Calculated properties

| Crystal | Symmetry | Functional | Remark | Mixing energy relative to PtNi$_6$ and PtCu$_6$ in the R$\bar{3}$ structure [meV atom⁻¹] |
|---|---|---|---|---|
| PtCu5Ni | P1 | DFT (LDA) | doubtful: it includes the strain energy of another functional's geometry | 6.689 |
| triclinic Ni$_4$Cu$_2$Pt | #2 | r2SCAN+rVV10 | doubtful: it includes the strain energy of another functional's geometry | 43.28 |